DFT results

According to r²SCAN, SbBO4 (I4_1/amd) (300 K) has a κL of 24 W/(m K), a κ_lat without phonon-isotope scattering of 24 W/(m K), a κ_lat (grain size 100 nm) of 13 W/(m K), a thermal diffusivity due to phonons of 8.6 mm²/s, a volumetric heat capacity at constant volume of 2.79 MJ/(m³ K) and a heat-capacity-weighted relative anharmonic linewidth (% of phonon frequency) of 0.98. At the HSE06 with spin–orbit coupling level, electrons in NaAu(SO4)2 (P21/c) (remark: The electrons are so heavy that they may hop rather than move in bands, which the calculation assumes) shows a 900 K Seebeck coefficient when doped to 1e+18 carriers per cubic centimeter of -828 μV K⁻¹, a 900 K Seebeck coefficient when doped to 1e+19 carriers per cubic centimeter of -629 μV K⁻¹, a 900 K Seebeck coefficient when doped to 1e+20 carriers per cubic centimeter of -430 μV K⁻¹ and a 900 K Seebeck coefficient when doped to 1e+21 carriers per cubic centimeter of -225 μV K⁻¹.